Formula & Space group & System & Theory & Remark & Result \\
\hline
PtAu2 & I4/mmm & Ni substituting for Pt, 1 in 9 & PET-OMat-S (machine-learned potential) & - & substitution energy 0.11 eV \\
LaAuOS & Cmme & neutral argon interstitial (Ar$_\text{i}$), 32-atom cell & DD-RSH-CAM+SOC & - & calculated widest gap near the Fermi level 2.107 eV; calculated gap between filled and empty levels 2.107 eV \\
Mg$_{4}$RhAg & P4/mmm & substitutional lithium impurity at the silver site (Li$_\text{Ag}$), 1 in 4 & MS-PBEl & doubtful: it includes the strain energy of another functional's geometry & substitution energy 0.45 eV \\
In$_{5}$PAs$_{4}$ & I4/mmm & (110)-oriented surface, 11.2 Å film & MACE-MPA-0 (machine-learned potential) & - & surface energy 0.24 J/m2 \\
GdNbO$_{4}$ (gadolinium orthoniobate) & C2/c & (110)-oriented surface, 9.6 Å film & HSEsol & - & net moment 1.17 μB/atom \\
Al$_{4}$Zr$_{2}$C$_{5}$ & R$\bar{3}$m & substitutional lanthanum impurity at the zirconium site (La$_\text{Zr}$), 1 in 8 & r²SCAN & - & density of states within about 0.4 eV of the Fermi level 0.185 states/eV per atom \\
BaZnOS & P3m1 & (11-20) surface, 4.0 Å film & PBEsol & - & ionization energy 4.27 eV \\
Pb$_{6}$SnS$_{7}$ & Immm & neutral tin antisite on the lead site (Sn$_\text{Pb}$) (site 3 of 3), 28-atom cell & r²SCAN & - & mean outward shift of the defect site's first shell of neighbours -0.043 Å; largest shift of a host atom 0.057 Å \\
Rb$_{2}$ZnGe & Cmcm & neutral zinc-site vacancy (V$_\text{Zn}$), 32-atom cell, from the pure elements & r2SCAN+D3(BJ) & - & defect formation energy 1.73 eV \\
ZrNb$_{2}$MoN$_{4}$ & P3m1 & - & PBEsol & - & elastic constant C33 587.7 GPa; elastic constant C44 132.2 GPa; Poisson's ratio (Hill average) 0.289; longitudinal speed of sound in a polycrystal 7.961 km/s; transverse speed of sound in a polycrystal 4.333 km/s; elastic Debye temperature 655.8 K \\
KTaO3 & Pm-3m & neutral O interstitial, 40-atom cell, from the pure elements & HSE06 & doubtful: it includes the strain energy of another functional's geometry & defect formation energy 2.23 eV \\
Na2ScSbTe4 & P2/m & neutral Na vacancy (site 1 of 2), 32-atom cell, from the pure elements & r2SCAN+SOC & doubtful: it includes the strain energy of another functional's geometry & defect formation energy 2.10 eV \\
V4AlSe8 & F-43m & (001) surface, 5.0 Å film & PBEsol+DMFT & - & largest lasting moment of a d shell in the paramagnet 1.803 μB; largest instantaneous moment of a d shell 2.343 μB \\
MgCd3SeTe3 & Pmm2 & neutral Cd vacancy (site 2 of 3), 32-atom cell & HSE06 & doubtful: the run may have ended in a false, metastable or unconverged electronic or spin state & calculated widest gap near the Fermi level 1.774 eV \\
KAuC2 & P4/mmm & neutral Au vacancy, 32-atom cell & PBEsol & doubtful: the moment doesn't fit the electron count, so bands are partly filled on this k-mesh & net spin moment of the cell 0.670 μB; largest spin moment on one atom 0.107 μB \\
Nb$_{2}$VAu$_{2}$ & I4/mmm & substitutional molybdenum impurity at the vanadium site (Mo$_\text{V}$), 1 in 5 & r2SCAN+rVV10 & - & density of states within about 0.4 eV of the Fermi level 0.652 states/eV per atom \\